Computed values

At the DFT-PBEsol level, tetragonal Nb1 Si2 Ti2 [P4/mbm, tetragonal] shows a second-order elastic constant C33 of 235.3 GPa, a second-order elastic constant C44 of 125.2 GPa, a polycrystalline Poisson's ratio ν (Hill average) of 0.227, a longitudinal sound velocity vl (polycrystalline) of 7.716 km/s, an aggregate shear-wave velocity VS of 4.587 km/s and an elastic Debye temperature θD of 612.7 K.

At the DFT-PBEsol level, orthorhombic B3 In2 P2 Sb3 [Imm2, orthorhombic] shows a cell volume per atom of 20.9 Å3/atom.

According to DFT-PBEsol, tetragonal B1 Mg3 N3 [P4/mmm, tetragonal] has an enthalpy of formation of -0.87 eV atom⁻¹.

According to DFT-r2SCAN, orthorhombic Bi1 La1 Y1 [Fmmm, orthorhombic] has a mean density of states in a window of roughly ±0.4 eV centred on EF of 0.890 states/eV per atom.

At the DFT-HSE06 level, tetragonal Ag2 Ba1 Se4 Si1 [I-42m, tetragonal] shows an effective mass of electrons of 0.18 m0.

According to DFT-HSE06, L12 NbCo3 has a cell volume per atom of 11.5 Å3/atom.

At the DFT-PBEsol level, tetragonal Al1 Cu2 Ga1 S4 [I-4, tetragonal] shows a cell volume per atom of 18.2 Å3/atom.

At the SOGGA level, trigonal Cd2 F6 Sr1 [P-31m, trigonal] shows a cell volume per atom of 16.6 Å3/atom.

At the DFT-HSE06 level, orthorhombic Ag3 La2 Si1 [Pmm2, orthorhombic] shows a mean density of states in a window of roughly ±0.2 eV centred on EF of 0.508 states/eV per atom.

According to DFT-PBEsol, WSO2 [Cmmm] has a calculated band-gap energy of 0.00 eV.

At the PBEsol+SOC level, tetragonal Nb1 Ti1 Zn2 [P4/mmm, tetragonal] (under uniaxial strain of -1% in the [100] direction) shows a calculated band-gap energy of 0.00 eV.

According to rVV10, monoclinic S3 Se1 Sn1 Ti1 [Pm, monoclinic] (8 GPa) has a cell length a of 5.305 Å, a lattice parameter b of 3.515 Å, a lattice constant c of 6.330 Å, a theoretical density of 4.808 g/cm3, an average nearest-neighbor distance ⟨dNN⟩ of 2.477 Å and a smallest first-neighbour distance of titanium of 2.425 Å.